Computed values

Compound & Symmetry & Case & observed & Method & Remark & Conduction-band effective mass [m_0] \\
\hline
HfZrSiGeO8 & Pm & - & - & r²SCAN+D3(BJ) & doubtful & 1.10 \\
indium aluminum oxide (InAlO3) & Cm & - & - & PBEsol & - & 0.25 \\
Cu2InAlO4 & R-3m & - & - & PBE & - & 0.54 \\
ZrSnSSe3 & Cm & two-dimensional crystal, 2-layer & - & LDA & - & 0.59 \\
Sn2Si3Ge & Cm & - & - & r²SCAN & - & 0.22 \\
LiSbO2 & P4mm & two-dimensional crystal, 3-layer & - & r²SCAN & - & 0.37 \\
CdZn4S5 & R3m & - & - & PBEsol & - & 0.16 \\
Al4P3As & R3m & - & - & PBE & - & 0.33 \\
MgCd2Te2S & Imm2 & - & - & PBE+D3(BJ) & - & 0.11 \\
MnCrAl2O4Cl4 & Fmm2 & - & - & r²SCAN+rVV10 & - & 1.01 \\
gallium scandium indium nitride (Ga2Sc3InN6) & Cm & - & - & PBEsol & doubtful & 0.39 \\
3R-molybdenum disulphide & R3m & - & MoS2 (P63/mmc): electron mass = 0.85 m_e (approximate, electron-doped surface layer, density of order 1e13 cm-2, ARPES) & PBEsol & - & 0.66 \\
AlGaH6 & Imma & - & - & PBE & - & 0.38 \\
In2PAs & Pm & - & - & RPBE & - & 0.03 \\
InCr3O4Cl4 & Fmm2 & - & - & PBE+U & doubtful & 1.51 \\
gallium telluride & R3m & two-dimensional crystal, 3-layer & - & LDA & - & 0.25 \\